Computed values

ZrRhPdCu in F-43m
functional: DFT-r2SCAN
real relative permittivity (n² − k²) at 633 nm: 0.71
imaginary permittivity ε″ at 633 nm: 20

BaLa2NiO5 in Immm, No. 71
functional: r2SCAN+U
number of 3d electrons per nickel atom in filled states: 8.2
Ni 3d-band center vs. VBM (occupied states): -2.79 eV
number of 2p electrons per oxygen atom in filled states: 5.0
O 2p-band center vs. VBM (occupied states): -1.94 eV

PaV(PO4)2 in P-3m1, No. 164
functional: r2SCAN+U shifted to the HSE06 gap
calculated onset energy in excess of the band gap Eg: 0.24 eV
photon energy hν at the 10 per micron onset of direct absorption: 2.43 eV
absorption coefficient at 589 nm from direct transitions: 0.00 per μm
η_max of an ideal 0.5 μm thick solar cell (direct transitions only): 13.8 %

YMgPt4Ga2 in R-3m
functional: DFT-r2SCAN
modulus of elasticity in shear: 44.0 GPa
E: 119 GPa
transverse contraction ratio: 0.36
mass per unit volume: 12.6 g/cm3
bulk modulus −V(∂P/∂V): 132 GPa
universal anisotropy index A^U: 0.72

Na3InCr2Se6 in C2/m, No. 12
functional: DFT-r2SCAN
CBM effective mass: 1.60 m_0

CoRhAs in Pnma, No. 62
functional: DFT-r2SCAN
Co 3d PDOS at EF (states/eV/Co atom): 0.81
Rh 4d PDOS at EF (states/eV/Rh atom): 0.53
As 4s PDOS at EF (states/eV/As atom): 0.038
As 4p PDOS at EF (states/eV/As atom): 0.12

Sr2MnAs2 in Cmc21
functional: r2SCAN+rVV10
maximum local spin magnetic moment μ_spin within a sphere: 4.14 μB
ΔE (lowest non-altermagnetic order minus lowest altermagnetic order): -36 meV per magnetic atom

K2TlGdI6 in C2, No. 5
functional: r2SCAN+rVV10
number of 3p electrons per potassium atom in filled states: 6.0
K 3p-band center vs. VBM (occupied states): -12.70 eV
number of 6s electrons per thallium atom in filled states: 2.0
Tl 6s-band center vs. VBM (occupied states): -3.62 eV
number of 6p electrons per thallium atom in filled states: 1.0
number of 5d electrons per gadolinium atom in filled states: 1.8

Ag2HgSnSe2S2 in C2, No. 5
functional: r2SCAN+rVV10
K/μ: 3.48
vl: 3.08 km s⁻¹
transverse acoustic velocity: 1.40 km s⁻¹
average speed of sound: 1.58 km s⁻¹
Debye temperature TD: 160 K
minimum phonon thermal conductivity: 0.38 W/mK

C19H15NO2 in P-1
functional: r2SCAN+rVV10
electron effective mass mn* (density of states): 3.4 m_0
effective DOS Nc (T = 300 K): 1.6e+20 cm^-3
energy separation to the next conduction band: 0.09 eV
hole effective mass mp*: 9.7 m_0
density of states effective mass of holes: 7.4 m_0
Nv at 300 K: 5e+20 cm^-3

Co2VSi in P4/mmm
functional: DFT-r2SCAN
absorptive part of the interband relative permittivity at 3 eV: 22
absorptive part of the interband relative permittivity at 5 eV: 7.9

Ba8Sr2In in P-1, No. 2
functional: DFT-r2SCAN
unsigned quadrupole coupling constant (QCC) of In: 26.1 MHz
highest pure quadrupole resonance frequency of indium: 4.30 MHz